Computed values

| Compound | Symmetry | Case | Method | Remark | Result | measured |
|---|---|---|---|---|---|---|
| Ta3Si4 | I4/mmm, #139 | - | WC | - | density of states within about 0.2 eV of the Fermi level 0.416 states/eV per atom | - |
| ordered Ba0.5Ca0.5AuAs0.25P0.75 | Cm, #8 | - | PBEsol | - | calculated band gap 0.00 eV | - |
| Co2Al2Si | P-3m1, #164 | +2% axial strain along [0001] at fixed cross-section | LDA | - | density of states within about 0.2 eV of the Fermi level 0.592 states/eV per atom; energy relative to the unstrained cell 4.589 meV/atom; uniaxial stress, positive in tension 5.912 GPa | - |
| Zr2Cu2GeSiSb2 | P-4m2 | - | OFR2 | doubtful: it includes the strain energy of another functional's geometry | energy of formation -0.44 eV per atom | - |
| ordered K0.5Li0.5CuBr2 | I222, #23 | uniaxial strain ∥ [010]: +0.5% | GLLB-SC | - | calculated band gap 4.34 eV | - |
| SnSi5C6 | P3m1, #156 | - | HSE06 | - | calculated smallest direct gap 3.410 eV | - |
| ordered Sc0.5In0.25Ga0.25N | Cmmm, #65 | - | LDA | - | energy of formation -1.18 eV per atom | - |
| Ti4C3Si | Pmm2, #25 | - | HSE06 | - | lowest optical phonon at the zone centre (negative if imaginary) 129.1 cm⁻¹ | - |
| BaAgIn2 | R3m, #160 | - | PBEsol | - | bulk modulus 41 GPa | - |
| Ba2SSe | R-3m | - | DD-RSH-CAM | - | calculated band gap 3.49 eV | - |
| VAlC2 | P3m1 | - | r2SCAN | - | density 3.885 g/cm³; mean distance to the nearest neighbour 1.952 Å; lattice constant a 3.428 Å; lattice constant c 4.280 Å; mean distance from the V site to its 4 nearest neighbours 1.971 Å | - |
| HfTiSnPtSe8 | P2/m, #10 | - | optB86b-vdW | doubtful: it includes the strain energy of another functional's geometry | energy of mixing from Hf2SnPtSe8 and Ti2SnPtSe8 in the P2/m structure -1.059 meV/atom | - |
| chalcopyrite CdSnAs2 | I-42d | - | PBEsol | - | elastic constant C44 31.73 GPa; highest zone-centre vibration of the computed cell 222.9 cm⁻¹; Poisson's ratio (Hill average) 0.310; longitudinal speed of sound in a polycrystal 3.920 km/s; transverse speed of sound in a polycrystal 2.056 km/s; elastic Debye temperature 225.4 K | transverse speed of sound = 2.06 km/s, Debye temperature = 234 K (from lattice thermal conductivity and specific heat near 4 K) |
| ordered LiInTe0.5Se1.5 | C2, #5 | - | SCAN+rVV10 | doubtful: it includes the strain energy of another functional's geometry | energy of formation -0.92 eV per atom | - |
| laitakarite (Bi4Se3) | - | biaxially strained by +3% in the (0001) plane | vdW-DF3-opt1 | - | energy relative to the unstrained cell 10.65 meV/atom; mean in-plane stress, positive in tension 2.006 GPa | - |
| CuAgAl2Te4 | I-4, #82 | - | r2SCAN | - | shear modulus (Hill average) 21.98 GPa; Young's modulus (Hill average) 57.77 GPa; highest zone-centre vibration of the computed cell 320.6 cm⁻¹; energy of mixing from AgAlTe2 and CuAlTe2 in the I-42d structure 6.939 meV/atom; Poisson's ratio (Hill average) 0.314; longitudinal speed of sound in a polycrystal 3.922 km/s | - |
| ordered Cd0.75Hg0.25Se | P-43m, #215 | - | Stillinger-Weber (force field) | without LO-TO splitting | top optical phonon 252 cm⁻¹ | - |
| ordered In0.5Ga0.25Al0.25P0.75Sb0.25 | Cm, #8 | biaxially strained by +2% in the (001) plane | LC-ωPBE | - | volume 24.3 Å³ per atom | - |
| ordered PbGe0.4Si0.6 | R3m, #160 | - | PBEsol | - | density of states within about 0.2 eV of the Fermi level 0.450 states/eV per atom | - |
| ZrRu4Si3 | P4/mmm, #123 | fixed ZrRu4Al3 cell | PBEsol | - | density of states within about 0.2 eV of the Fermi level 0.219 states/eV per atom | - |
| CsAlH4 | F-43m, #216 | - | SCAN0 | - | calculated band gap 6.59 eV | - |
| BaGaSb | P3m1 | - | PBEsol | doubtful | static permittivity 31.5 | - |
| Zr2PdAu | Fm-3m | - | PET-OMat-S (machine-learned potential) | without LO-TO splitting | top optical phonon 162 cm⁻¹ | - |
| Bi2ZrO5 | Cmc2_1, #36 | - | LDA | - | energy of formation -2.07 eV per atom | - |